PtAs2 [Pnnm, No. 58]
functional: HSE06
theoretical band gap in the presence of spin-orbit coupling: 0.00 eV
lab value: PtAs2 (Pa-3): band gap = 0.8 eV (polycrystal, thermal gap, approximate, sintered sample, from 700-1000 K data, resistivity vs temperature)

InRu4Zr3 [R-3m, No. 166]
functional: r2SCAN
remark: metallic, and in good metals electrons carry most of the heat
bulk/shear modulus ratio: 2.17
longitudinal elastic wave velocity (vl): 5.68 km/s
transverse elastic wave velocity vt: 3.03 km/s
Debye velocity: 3.39 km/s
ΘD: 392 K
lower limit of lattice thermal conductivity: 0.99 W m⁻¹ K⁻¹

C16H11AgF2N3O2P [P-1, No. 2]
functional: HSE06
theoretical Eg (direct): 2.63 eV
theoretical band gap in the presence of spin-orbit coupling: 2.61 eV

Ba3U2O7 [C2]
functional: r2SCAN+U
ΔE_hull: 42 meV per atom
ρ: 7.41 g/cc

ZrCu3Cs2F12 [R-3m, No. 166]
functional: r2SCAN+U
abs(CQ) for Cu: 119 MHz
highest ν_NQR(Cu): 59.8 MHz
electric field gradient Vzz at Zr: 3.32 ×10²¹ V/m²
η of the EFG at Zr: 0.05
abs(CQ) for Zr: 14.1 MHz
highest ν_NQR(Zr): 4.24 MHz

Al2Ag10La [Fmmm, No. 69]
functional: r2SCAN
per-atom electron population of the occupied La(5d) states: 2.2
mean energy of the filled lanthanum 5d states measured from the Fermi level: -2.44 eV
per-atom electron population of the occupied La(4f) states: 0.2
mean energy of the filled lanthanum 4f states measured from the Fermi level: -2.20 eV
per-atom electron population of the occupied Ag(4d) states: 9.8
mean energy of the filled silver 4d states measured from the Fermi level: -5.09 eV

Ag3TeF7 [Cmc2_1, No. 36]
functional: r2SCAN
cell volume per atom: 16.4 A^3/atom

ScMn6In6 [Immm]
functional: r2SCAN
per-atom electron population of the occupied Sc(3d) states: 1.9
mean energy of the filled scandium 3d states measured from the Fermi level: -1.47 eV
per-atom electron population of the occupied Mn(3d) states: 5.6
mean energy of the filled manganese 3d states measured from the Fermi level: -3.01 eV
per-atom electron population of the occupied In(5s) states: 1.3
mean energy of the filled indium 5s states measured from the Fermi level: -5.84 eV

Cs3Sm2HoTe6 [C2/m]
functional: r2SCAN+rVV10 shifted to the HSE06 gap
refractive index n for 589 nm light polarised normal to (001): 2.63
real part of the refractive index for E ∥ b at 589 nm: 2.86
n (E ∥ a, λ = 589 nm): 2.86

Ni3Ag4Sb2O10 [C2/m, No. 12]
functional: r2SCAN+U shifted to the HSE06 gap
refractive index n for 589 nm light polarised normal to (001): 2.14
real part of the refractive index for E ∥ b at 589 nm: 2.22
n (E ∥ a, λ = 589 nm): 2.23

ScCs2Se3 [Cmcm, No. 63]
functional: r2SCAN+rVV10
distance between the nearest scandium and selenium atoms: 2.48 Å
distance between the nearest cesium and selenium atoms: 3.64 Å

Al2Ag6Y [P4/mmm, No. 123]
functional: r2SCAN
plasma frequency ωp: 5.39 eV
rms Fermi velocity ⟨v_F²⟩^(1/2): 6.92 ×10⁵ m/s
resistivity–mean free path product (ρλ): 12.5 ×10⁻¹⁶ Ω m²
lowest plasma frequency ωp: 5.23 eV
plasma frequency along the direction where it is highest: 5.47 eV
resistivity–mean free path product along the best axis: 12.1 ×10⁻¹⁶ Ω m²

Tl4OsO5 [I4]
functional: r2SCAN+rVV10
ΔE_hull: 75 meV per atom
E_coh per atom: 4.10 eV atom⁻¹
ρ: 9.60 g/cc
ΔEf with SOC: -0.827 eV atom⁻¹

BiK2Rb [P-6m2, No. 187]
functional: r2SCAN+rVV10
E(VB) − E(VB−1): 0.00 eV

PdK2RbF5 [P4/mbm, No. 127]
functional: r2SCAN
bulk/shear modulus ratio: 2.10
longitudinal elastic wave velocity (vl): 3.66 km/s
transverse elastic wave velocity vt: 1.98 km/s
Debye velocity: 2.21 km/s
ΘD: 252 K
lower limit of lattice thermal conductivity: 0.62 W m⁻¹ K⁻¹

Re2CoCsO8 [C2/m, No. 12]
functional: HSE06
theoretical Eg (direct): 0.73 eV
theoretical band gap in the presence of spin-orbit coupling: 0.69 eV